1. IrRh2PrB2 [P6/mmm]: r²SCAN+rVV10 max. plasma freq. 7.14 eV, ratio of the largest to the intermediate principal plasma frequency 2.4
2. Ni4KAs2 [R-3m]: r2SCAN average volume per atom 16.4 Å3/atom
3. brannerite V2CdO6: DD-r²SCANH with spin-orbit coupling calculated electronic band gap 4.00 eV
4. Cu4TeS3 [P-43m]: r²SCAN+rVV10 ΔEf -0.23 eV atom⁻¹
5. Ni2Th [P6/mmm], element: Ni: r²SCAN, with a core hole average Ni 2p3/2 core-electron binding energy (CEBE) in the core-hole approach 852.37 eV, range of Ni 2p3/2 core-level binding energies across sites 0.00 eV
6. ThCuTlTe3 [Cmcm]: r²SCAN+rVV10 frequency of the lowest-lying optic mode at the zone centre 19 cm⁻¹, highest vibrational frequency 177 cm⁻¹
7. Sn2BaO3 [R-3m]: HSE06 calculated smallest direct gap 1.25 eV, calculated band gap including spin-orbit coupling 1.16 eV
8. NbV6Sb [Pmm2]: PBE total magnetic moment per atom 0.00 μB per atom
9. Nb2SrBaO6 [Fm-3m]: PBEsol ΔEf -2.94 eV atom⁻¹
10. C5H4 [C2/m]: r²SCAN+rVV10, averaged at 300 K average hole effective mass 0.49 m_e
11. WTaSe2S2 [P-6m2]: PBEsol Allen–Dynes logarithmic average frequency 13.6 meV, London penetration depth λL in the clean limit 119 nm, coherence length ξ of the defect-free superconductor 25 nm, relative spread of the superconducting gap Δk across the Fermi surface 148 %, λep⟨(ħω)²⟩ 327 meV²
12. SrHgSiS4 [Ama2]: HSE06 calculated electronic band gap 2.94 eV